First-principles data

- hydroxylated α-Al2O3(0001) surface with 15.3 bridging OH groups per nm², band of the O-H stretch of weakly hydrogen-bonded OH bonded to two Al (3 modes per cell) at the reacting site after the step O-H* + HfBr4 → O-HfBr3* + HBr, 1.4 nm² per periodic cell: rev-vdW-DF2 (remark: such values missed their lab check in r2SCAN+rVV10; the product may have lower forms) intensity-weighted centroid of the harmonic frequencies 3537 cm-1
- Si(100)-(2×1), with one H on each dimer atom, after adding 2.5 HCl per nm², one impact of a neutral 25 eV Ar atom, incident along the normal, on a line that passes 0.89 Å from H 0.8 Å below the top and 0.40 Å from Si 2.1 Å below the top, slab at 0 K: r2SCAN+rVV10 on r2SCAN geometries (remark: not checked against measurements; a longer run might end differently; one trajectory, not a mean) net impact-induced energy change after slab relaxation, counting departed species at rest and taking the unimpacted slab plus free projectile as zero 3.20 eV